Compound	Space group	Method	Result	experimental value
rhombohedral AgCd$_2$IO$_6$	R3, no. 146	DFT-r2SCAN	mean Bader charge (Ag) 0.74 e; mean Bader charge (Cd) 1.37 e; mean Bader charge (I) 3.52 e; mean Bader charge (O) -1.17 e	-
Cs2CdCl2F2	I4/mmm	r²SCAN+rVV10 shifted to the HSE06 gap	refractive index at long wavelengths 1.65; electronic permittivity 2.74; refractive index at 589 nm 1.67; birefringence at long wavelengths 0.049; birefringence at 589 nm 0.054; Abbe number 51	-
orthorhombic Sc$_3$IrPd$_2$	Cmmm, no. 65	DFT-r2SCAN	mean Bader charge (Sc) 1.61 e; mean Bader charge (Ir) -1.98 e; mean Bader charge (Pd) -1.43 e	-
tetragonal NiPd$_2$Au	P4/mmm, no. 123	DFT-r2SCAN	volume 14.7 Å³/atom	-
Na3CeAc2S6	C2/m	r²SCAN+rVV10	electron mass (at 4° from the normal to the bc plane) 6.1 m_e; electron mass (along b) 7.4 m_e; electron mass (at 4° from c) 8.0 m_e	-
tetragonal BaCaSi	P4/nmm, no. 129	DFT-r2SCAN	energy above hull 0.0 meV/atom; cohesive energy 3.47 eV/atom; density 3.37 g/cm³	-
monoclinic Pd$_8$SnP$_2$	C2/m, no. 12	DFT-r2SCAN	shear modulus 38.3 GPa; Young's modulus 107 GPa; Poisson ratio 0.39; density 10.2 g/cm³; hydrostatic bulk modulus 166 GPa; universal anisotropy index 1.2	-
cubic Cr$_2$GeS$_4$	Fd$\bar{3}$m, no. 227	DFT-r2SCAN	nearest neighbours (Cr–S) 2.43 Å; nearest neighbours (Ge–S) 2.48 Å	-
Sr2CdNpO6	P21/c	r²SCAN+U	largest spin moment within a sphere 1.05 μB; mean spin splitting in the top 1 eV of filled states 0.015 eV; mean spin splitting in the bottom 1 eV of empty states 0.007 eV; best other order less best altermagnet -0.1 meV per magnetic atom	-
GdTiO3	Pnma	DFT-r2SCAN	Curie temperature 172 K; mean field temperature 249 K; Curie Weiss temperature -27 K; magnon bandwidth 289 meV; spin wave stiffness 60 meV Å²; exchange stiffness 2.4 pJ/m	Curie temperature 33 K (GdFeO3 type)
tetragonal BiAlSCl$_4$	I$\bar{4}$, no. 82	r²SCAN+rVV10	electron effective mass 3.10 m_e	-
rhombohedral Ba$_2$CuAl	R3m, no. 160	r²SCAN+rVV10	formation energy -0.10 eV/atom	-